## Zn substituting for Ru at the Σ5 (310)[001] symmetric tilt grain boundary in RuAl with the CsCl structure, area per solute atom of 0.84 nm²
RPBE results
remark: not checked against measurements
E_seg,min (from a substitutional site in bulk RuAl, negative if bound): -0.59 eV